Simulation summary

[r2SCAN meta-GGA] β-bismuth niobate: electron mass 22° off the ab-plane normal = 1.1 m_0, effective electron mass along a direction 4° from [010] = 2.1 m_0, electron eff. mass (21° off the (100) normal) = 2.8 m_0
[r2SCAN meta-GGA] B1 Ir2 Y1 (P6_222): Ir–B nearest-neighbor distance = 2.09 Å, Y–B nearest-neighbor distance = 2.97 Å
[r²SCAN+rVV10] Ag2 Cd1 Cl8 Tl1 (P2/m): mean atoms-in-molecules (AIM) charge on Tl = 1.38 e, mean atoms-in-molecules (AIM) charge on Ag = 0.78 e, mean atoms-in-molecules (AIM) charge on Cd = 1.23 e, mean atoms-in-molecules (AIM) charge on Cl = -0.52 e
[r²SCAN+U] Cs3 Mo4 O16 P3 (P1): magnetization M = 0.15 μB per atom
[r2SCAN meta-GGA] RhPd2In4 (I4/mmm): average Bader volume of Rh = 19.7 Å³, average Bader volume of Pd = 19.4 Å³, average Bader volume of In = 18.8 Å³
[r2SCAN meta-GGA] Ag7 Cu1 F12 (R-3): calculated band gap of the insulating spin channel = 1.90 eV
[r²SCAN+rVV10 shifted to the HSE06 gap] selenium dioxide (Cc): lowest photon energy with direct absorption coefficient α_dir ≥ 1 μm⁻¹ = 4.70 eV, calculated excess of the optical onset over the energy gap = 0.31 eV, lowest photon energy with direct absorption coefficient α_dir ≥ 10 μm⁻¹ = 4.92 eV, α at 589 nm (direct transitions only) = 0.00 per μm, ideal PCE at 0.5 μm absorber thickness (direct transitions only) = 0.0 %
[r²SCAN+rVV10] Br6 K1 Rb2 Sb1 (P2_1/c): number of electrons in occupied 4p states per Rb atom = 6.0, occupied Rb 4p band center relative to the valence band maximum = -9.64 eV, number of electrons in occupied 3p states per K atom = 6.0, occupied K 3p band center relative to the valence band maximum = -12.46 eV, number of electrons in occupied 5s states per Sb atom = 2.0, occupied Sb 5s band center relative to the valence band maximum = -7.29 eV